| Crystal | Space group | Theory | Computed band gap [eV] |
|---|---|---|---|
| Hf4C2SbTe | P-6m2 | HSE06 | 0.00 |